A Cu interstitial defect ($\mathrm{Cu_{i}}$) in sapphire (Al$_{2}$O$_{3}$) (charge state +2, 1 unpaired electron, free-carrier scattering neglected, directionally averaged) was studied in HSE06 (partly with r²SCAN force constants) + T-matrix and Boltzmann transport (remark: the same calculation in r2SCAN missed its lab check on dopants that give free carriers; the defect's scattering is probably a little low; leaves out scattering by the defect's spin or reorientation), where its defect concentration at which κ$_{latt}$(300 K) is 10% below its defect-free value equals 2.2e+19 per cm³ and its defect concentration at which κ$_{latt}$(300 K) is 50% below its defect-free value equals 3.3e+20 per cm³.